Computed values

1. VRhZn in P4/nmm: r2SCAN resistivity times mean free path along worst axis 134 ×10⁻¹⁶ Ω m²
2. La2Rh3Sn5 in Cmc21: r2SCAN resistivity times mean free path along worst axis 77.7 ×10⁻¹⁶ Ω m²
3. Sc12Ni5Al in Immm: r2SCAN resistivity times mean free path along worst axis 37.4 ×10⁻¹⁶ Ω m²
4. Nb3Ir4Zn in P4/mmm: r2SCAN resistivity times mean free path along worst axis 9.10 ×10⁻¹⁶ Ω m²
5. rhombohedral Ni₃AuP₈ in R3̄, No. 148: r2SCAN resistivity times mean free path along worst axis 23.2 ×10⁻¹⁶ Ω m²
6. tetragonal La₂YAu₂ in P4/mbm, No. 127: r2SCAN resistivity times mean free path along worst axis 23.6 ×10⁻¹⁶ Ω m²
7. tetragonal La₅Zn₄In in P4/mmm, No. 123: r2SCAN resistivity times mean free path along worst axis 21.7 ×10⁻¹⁶ Ω m², spin polarisation of current -5 %
8. tetragonal Zr₄RuIr₃ in I4/mmm, No. 139: r2SCAN resistivity times mean free path along worst axis 14.1 ×10⁻¹⁶ Ω m²
9. tetragonal CaScZrPt₂ in I4̄m2, No. 119: r2SCAN resistivity times mean free path along worst axis 19.0 ×10⁻¹⁶ Ω m²
10. orthorhombic Ti₃CAs in Cmcm, No. 63: r2SCAN resistivity times mean free path along worst axis 29.2 ×10⁻¹⁶ Ω m²
11. monoclinic LaMoON₂ in P2₁/c, No. 14: r2SCAN resistivity times mean free path along worst axis 41.6 ×10⁻¹⁶ Ω m²
12. tetragonal HfTi₂PdN in P4/mmm, No. 123: r2SCAN resistivity times mean free path along worst axis 19.6 ×10⁻¹⁶ Ω m²
13. orthorhombic Ta₂V₃B₆ in Cmmm, No. 65: r2SCAN resistivity times mean free path along worst axis 16.2 ×10⁻¹⁶ Ω m²
14. hexagonal Ti₂CTe in P6₃/mmc, No. 194: r2SCAN resistivity times mean free path along worst axis 26.1 ×10⁻¹⁶ Ω m²
15. orthorhombic ordered Ba₀.₅Ca₀.₅Cu₅ in Pmmm, No. 47: r2SCAN resistivity times mean free path along worst axis 19.1 ×10⁻¹⁶ Ω m²
16. orthorhombic Pd₃AuGa₂ in Ibam, No. 72: r2SCAN resistivity times mean free path along worst axis 15.2 ×10⁻¹⁶ Ω m²
17. Y2Pd3ZnAl4 in P-4m2: r2SCAN resistivity times mean free path along worst axis 23.0 ×10⁻¹⁶ Ω m²
18. tetragonal Sc₃MnZn₂ in P4/mmm, No. 123: r2SCAN resistivity times mean free path along worst axis 36.0 ×10⁻¹⁶ Ω m²
19. Ta4GeC2 in Cmcm: r2SCAN resistivity times mean free path along worst axis 23.9 ×10⁻¹⁶ Ω m²
20. tetragonal Sr₂Ag₃Al₄Sn in P4̄m2, No. 115: r2SCAN resistivity times mean free path along worst axis 26.0 ×10⁻¹⁶ Ω m²
21. Sm4Mg7Ge6 in C2/m: r2SCAN resistivity times mean free path along worst axis 57.3 ×10⁻¹⁶ Ω m²
22. tetragonal La₂Ir₃ZnSb₄ in P4̄m2, No. 115: r2SCAN resistivity times mean free path along worst axis 37.6 ×10⁻¹⁶ Ω m²
23. Ca2NiCuN in P4/mmm: r2SCAN resistivity times mean free path along worst axis 31.0 ×10⁻¹⁶ Ω m²
24. tetragonal V₂MoAl in P4/mmm, No. 123: r2SCAN resistivity times mean free path along worst axis 15.7 ×10⁻¹⁶ Ω m²